[DFT (PBEsol)] LaSeO (Cmce), on the lattice of LaSO: median energy of the optical transitions = 4.496 eV
[OFR2] triclinic Te2O3F2 (P-1, no. 2): median energy of the optical transitions = 6.720 eV
[HSE06+BSE] orthorhombic Bi2ZnO6 (Pnnm, no. 58), keeping the NiBi2O6 lattice: median energy of the optical transitions = 2.399 eV
[r²SCAN+D3(BJ)] Ga3AlSe3S (P3m1), at 1.5 GPa: median energy of the optical transitions = 5.515 eV